First-principles data

When ordered Ga₀.₄Al₀.₆P₀.₄As₀.₆ (R3m, no. 160) is calculated with MACE-MPA-0+D3(BJ) (machine-learned potential), the second-order elastic constant C44 is 34.11 GPa.
When ordered HfPtS₃.₅Se₀.₅ (Cm, no. 8) (same cell size and shape as Hf₂Sn₂S₇Se) is calculated with GGA-PBEsol, the electron band mass is 0.52 m_e.
When ordered Ga₀.₅Al₁.₅O₃ (R3, no. 146) (+1.5% (112̄0) biaxial strain) is calculated with PBE+D3(BJ), the electron band mass is 0.37 m_e.
When SrCaHf2O6 (I-42m) is calculated with GGA-PBE (remark: without LO-TO splitting), the highest-frequency Γ mode without LO–TO splitting is 801 1/cm.
When TaNb₂Ni₃ (Pmma, no. 51) is calculated with GGA-PBE, the max. atomic spin moment m_s is 0.000 Bohr magnetons.
When InGaAs2 (P3m1) (on the lattice of InGaP2) is calculated with GGA-PBE (remark: without LO-TO splitting), the highest-frequency Γ mode without LO–TO splitting is 274 1/cm.
When ordered BaSe₀.₅S₀.₅ (P4/mmm, no. 123) is calculated with r²SCAN (remark: without LO-TO splitting), the highest-frequency Γ mode without LO–TO splitting is 151 1/cm.
We ran PET-OMat-S (machine-learned potential) on Li₂La₂Si₂Ge (Cmc2₁, no. 36) and found that its formation enthalpy is -0.6 eV atom⁻¹.
When HfSi2O6 (C222) (-2.4% biaxial strain in the (100) plane, other dimensions held) is calculated with WC, the strain-induced change in total energy is 12.82 meV atom⁻¹ and the average in-plane stress (tensile positive) is -5.097 GPa.
When Hg4Zn4S3Te5 (P3m1) (+1.2% uniaxial strain along [1-100]) is calculated with PET-MAD-S 1.6+D3(BJ) (machine-learned potential), the V/N is 28 A^3/atom.
When AgZn₂GaO₄ (P2/m, no. 10) (+2.4% [001] uniaxial strain, lateral dimensions fixed) is calculated with GGA-PBEsol, the electron band mass is 0.37 m_e.
We ran PET-OMat-S (machine-learned potential) on Ca2Cr2O5 (Pbam) (+1% biaxial strain in the (001) plane) (remark: not the ground state) and found that its strain-induced change in total energy is 1.113 meV atom⁻¹ and its average in-plane stress (tensile positive) is 1.431 GPa.